Ti2InAlC (space group P4/mmm), in the Sc2InAlC lattice / HSE06 / N(E) within ~0.2 eV of E_F: 0.663 states/eV per atom